Computed values

Q: What does a dielectric-dependent hybrid + SOC give for the silver niobate/bismuth scandate heterojunction, (001) orientation, at the in-plane lattice constant of BiScO3 (remark: this method failed a lab check: barrier for electrons)?
A: The conduction band lineup (second layer measured from the first layer) is 1.124 eV.